gas-phase dissociative ionization e⁻ + Ru(allyl)2(CO)2 → Ru(allyl)2(CO) + CO⁺ + 2 e⁻ by ωB97M-V//ωB97X-D3(BJ) (remark: not checked against measurements) -> thermochemical threshold at 0 K 15.73 eV
InGaZnO₄ quenched into the amorphous state at 3 K ps⁻¹, In atom (neighbours O at 2.08, 2.11, 2.21, 2.22, 2.26 and 2.58 Å; nearest metal Ga at 3.06 Å; 4.84 Å from the defect) at an O vacancy (charge +1; the missing O was bonded to 1 In, 1 Ga and 1 Zn; nearest metals In at 1.8 Å, Ga at 2.2 Å, Zn at 2.2 Å, Zn at 2.8 Å and Ga at 3.0 Å) by LAK on r2SCAN geometries (remark: not checked against measurements; a learned potential made the glass; it may ionize in a larger cell; the isotropic part lacks core polarization; this form is never the stable one in HSE06) -> a_iso(¹¹⁵In) 68.6 MHz, ¹¹⁵In A-tensor principal value (smallest by absolute value) 67.8 MHz, ¹¹⁵In A-tensor principal value (middle by absolute value) 68.4 MHz, A_max(¹¹⁵In) (hyperfine principal value of largest magnitude) 69.5 MHz
amorphous oxide with a metal composition of In:Ga:Zn = 5:1:6, In atom (bonded to 6 O at 2.08 to 2.29 Å), defect-free, melt-quenched sample 3 by r2SCAN with semicore states (remark: such values missed their lab check, which had only other elements; a learned potential made the glass; the sign means little, as η is near 1) -> ¹¹⁵In NMR quadrupolar coupling parameter C_Q -199 MHz
amorphous In-Ga-Zn oxide (In:Ga:Zn = 1:3:2), O atom (bonded to 3 Ga at 1.85 to 1.86 Å), defect-free, quenched sample 7 by LAK on r2SCAN geometries (remark: such values missed their lab check; a learned potential made the glass) -> ¹⁷O quadrupole coupling constant (C_Q) 5.09 MHz
hydroxylated m-HfO₂(1̄11) with terminal and bridging OH coverages of 2.3 and 2.3 nm⁻², Hf atom (in C10H10ClHf; bonded to 10 C and Cl, and to O of the surface) of the adsorbed product of the step O-H* + HfCp2Cl2 → O-Hf(C5H5)2Cl* + HCl, adsorbate coverage of 0.76 per nm² by PBEsol ΔSCF on r2SCAN+rVV10 geometries (remark: its lab check passed, but had no case like this; its calibration, in a metal, may not carry over; the product may have lower forms; less sure for a transition metal in a compound) -> hafnium 4f7/2 ionisation energy referred to the adsorbate-free surface's vacuum level after calibration against a single measured line 21.13 eV
bare Cu(100) surface, ordered monolayer of the phosphonic acid C8H19O3P (R-PO(OH)2 → RPO3H* + ½ H2, R = octyl), 5.26 × 10¹⁴ molecules/cm², 2 per cell by BEEF-vdW on rev-vdW-DF2 geometries (remark: this kind of calculation missed its lab check; such changes were mostly too negative; a proton has passed between the heads, so the equation gives their average form) -> ΔΦ -0.71 eV
wurtzite-structure AlN with 33.3% of its cation sites occupied by In, (0001) film, +3% epitaxial strain, one Al₃₂In₁₆N₄₈ SQS supercell by r2SCAN+rVV10 -> effective coordination number of Al 4.0, mean interatomic distance from Al to its bonded neighbors 1.935 Å, effective coordination number of In 4.0, mean interatomic distance from In to its bonded neighbors 2.158 Å, effective coordination number of N 3.7, mean interatomic distance from N to its bonded neighbors 1.979 Å
Si vacancy (V_Si) in an unsupported WSi₂N₄ monolayer by dielectric-dependent range-separated hybrid r2SCAN (remark: a shallow level, mostly set by the cell's size; depends on the cell's size; such values missed their lab check) -> ε(0/-) − E_v 0.54 eV, E_c − ε(0/-) 2.72 eV, defect level ε(0/-1) with respect to the vacuum level -5.25 eV
Si₀.₅Ge₀.₅(100)-(2×1) precovered with 1 ML H (one per dimer atom), after adsorptive uptake of 6.5 O/nm², removal of one surface atom as GeO(g), surface area of 1.23 nm² per cell by rev-vdW-DF2//r2SCAN+rVV10 (remark: not checked against measurements; a rebuilt layer, which a real surface needn't reach; an upper bound; one random arrangement of the alloy) -> removal energy at the easiest site found, with any ligands taken from the surface 3.67 eV
tetragonal Nb5 Se4 [I4/m], after r2SCAN structural relaxation by PBEsol + Boltzmann transport with a constant mean free path (remark: the same calculation in r2SCAN missed its lab check) -> low-field Hall coefficient R_0 for H ∥ a at T = 295 K -0.939 ×10⁻¹⁰ m³/C, 295 K low-field ordinary Hall coefficient (B along c, electrons negative, holes positive) -5.39 ×10⁻¹⁰ m³/C, direction-averaged ordinary low-field Hall coefficient R_H at 295 K (negative for electrons) -2.42 ×10⁻¹⁰ m³/C
gas-phase abstraction Ru(cymene)(chd) + H → Ru(cyclo[C(CH(CH3)2)CHCHC(CH2)CHCH])(chd) + H2, chd: 1,3-cyclohexadiene, cymene: p-cymene by transition-state theory with Eckart tunneling on ωB97M-V//ωB97X-D3(BJ) (remark: not checked against measurements) -> log10 P_rxn (per collision, T = 100 °C, high-pressure limit) -5.9, log10 P_rxn (per collision, T = 200 °C, high-pressure limit) -5.3, log10 P_rxn (per collision, T = 300 °C, high-pressure limit) -4.8, log10 P_rxn (per collision, T = 400 °C, high-pressure limit) -4.5
CH2C(CH2)O adsorbed on Ru(10-15) by rev-vdW-DF2 -> closest C(ads)–Ru(surf) contact 2.14 Å, closest O(ads)–Ru(surf) contact 1.99 Å, length of the longest C-H bond within the adsorbed species 1.10 Å, C-C bond length of the adsorbed species 1.45 Å, intramolecular C–O bond length of the adsorbed species 1.33 Å
otherwise uncovered (112̄0) surface of AlN, reaction H* + H* → H2(g) (recombinative desorption) at two bonded surface atoms (Al-H and N-H), A = 1.07 nm² per surface cell by transition-state theory on r2SCAN+rVV10 (remark: this method missed its lab check on barriers) -> log10 of the rate coefficient for crossing the barrier, in s⁻¹, at 1100 °C 7.8, log10 of the rate coefficient for crossing the barrier, in s⁻¹, at 1350 °C 8.6, log10 of the rate coefficient for crossing the barrier, in s⁻¹, at 1600 °C 9.2
gaseous C6F14, name: perfluorohexane by ωB97X-D3(BJ) -> zero point energy (ZPE) 2.177 eV
gaseous AlMeCl, name: chloro(methyl)aluminium by ωB97M-V//ωB97X-D3(BJ) -> energy change on structural relaxation of the cation after vertical ionization -0.92 eV, negative-ion energy change on relaxing from the neutral's geometry -0.37 eV
cubic gallium antimonide, tantalum at the gallium position (Ta_Ga) by r2SCAN+rVV10 with HSE06 band edges (remark: an unsure finite-size correction; spin-orbit coupling matters here, and is left out; less sure for a partly filled d or f shell; a charge may not be stable) -> ε(+/0) − E_v 0.05 eV, E_c − ε(+/0) 0.83 eV
bare Cu₂O (111) substrate, surface O atom (bonded to 3 Cu; level with the surface's top heavy atom; one of 4 alike) by PBEsol ΔSCF on r2SCAN+rVV10 geometries (remark: its lab check passed, but had no case like this; another termination may be more stable; the surface is metastable, as it has a lower form) -> O 1s binding energy (referenced to the vacuum level, calibrated to one measured line) 535.43 eV, ΔBE(O 1s) vs. the substrate peak -0.58 eV
amorphous SiO2 with 4.1 OH per nm², reaction [C4H9O3P]H* + Mo(NtBu)2(NMe2)2 → [C4H9O3P]Mo(NtBu)2(NMe2)* + HNMe2 (Mo(NtBu)2(NMe2)2 = bis(tert-butylimido)bis(dimethylamido)molybdenum) at a full inhibitor layer of butylphosphonic acid (bound by BuPO3H2 + OH* → PC4H10O3* + H2O; 3.4 per nm²), 1.45 nm² cell, gas at 10 Pa by transition-state theory on optB88-vdW//r2SCAN+rVV10 (remark: not checked against measurements; from a constrained structure, not a true saddle; one patch of a glass that a learned potential made; the slab has a lower form; with estimated vibrations) -> base-10 logarithm of the per-site net rate in s⁻¹ at 150 °C, assuming no competing reactions 4.1, base-10 logarithm of the per-site net rate in s⁻¹ at 250 °C, assuming no competing reactions 3.6, base-10 logarithm of the per-site net rate in s⁻¹ at 350 °C, assuming no competing reactions 2.1
Al on Ti's site in a stack of monoclinic HfO2(010) between TiN(001) electrodes with 7.5 more O per nm², in the electrode's outer plane at interface 1, at a site bonded to 5 N + 1 O, 9.4×10¹³ per cm² by HSE06 (remark: one site in one model; far spins add noise; a hybrid's energy for a metal is a doubtful reference; not checked against measurements) -> ΔH_f at the electrode Fermi level vs. fcc Al and hcp Ti 1.51 eV
SiBr2I2 adsorbed on Si-terminated hexagonal MoSi2(10-11) by detailed balance with unit sticking on rev-vdW-DF2 (remark: this method missed its lab check on binding energies) -> log₁₀ of the desorption rate coefficient in s⁻¹ at 200 °C 11.0, log₁₀ of the desorption rate coefficient in s⁻¹ at 300 °C 12.1, log₁₀ of the desorption rate coefficient in s⁻¹ at 400 °C 12.8
4H-silicon carbide, nickel interstitial (Niᵢ), 4H polytype, charge +1, spin 1/2, about Cs symmetry, nucleus: Si with 4 C at 1.85 to 2.06 Å and 1 Ni at 2.22 Å, 2.22 Å from the atom with the most spin, mean of 2 alike by r2SCAN on HSE06 geometries (remark: the isotropic part lacks core polarization) -> ²⁹Si Fermi contact term 15.1 MHz, ²⁹Si anisotropic HFCC A_aniso (A∥ = A_iso + 2A_aniso) -1.33 MHz
non-crystalline Al₂O₃, one Ar atom, migration bottleneck of one amorphous cell, 6 Al and 6 O in the ring, nearest atom of the unperturbed glass 1.42 Å from the centre, shortest contact Ar···Al = 2.45 Å, at the saddle point by r2SCAN+rVV10 (remark: a learned potential made the glass; bonds of the glass change) -> net atomic charge on Ar (Bader) -0.06 e, largest single-atom displacement of the glass network 1.29 Å, distortion energy of the glass matrix 3.13 eV, residual strain energy after gas removal 0.17 eV
gas-phase reaction Sn(iPr)(NMe2)3 → Sn(iPr)(NMe2)2 + NMe2 by CCSD(T)//PBE0-D3(BJ) (remark: not checked against measurements) -> bond dissociation enthalpy (BDE) at 298 K 254.0 kJ/mol
the gas-phase ligand exchange Pt(MeCp)(CH3)3 + SiH2I2 → Pt(MeCp)(CH3)2I + SiH2ICH3 by ωB97M-V//ωB97X-D3(BJ) (remark: not checked against measurements) -> enthalpy change of the reaction at 298 K -48.7 kJ/mol, reaction Gibbs energy Δ_rG at 100 °C and 1 bar -45.7 kJ/mol, reaction Gibbs energy Δ_rG at 200 °C and 1 bar -45.7 kJ/mol, reaction Gibbs energy Δ_rG at 300 °C and 1 bar -45.8 kJ/mol, reaction Gibbs energy Δ_rG at 400 °C and 1 bar -46.0 kJ/mol